DFT results

Q: What does r2SCAN give for ZrWMo14 in Cmmm?
A: The shortest Mo–Mo distance is 2.69 Å, the shortest W–Mo distance is 2.75 Å and the shortest Zr–Mo distance is 2.75 Å.

Q: What does r2SCAN+rVV10 give for Rb2Pa2PuTe6 in C2/m?
A: The Pa atomic magnetic moment μ(Pa) is 1.21 μB and the Pu atomic magnetic moment μ(Pu) is 5.26 μB.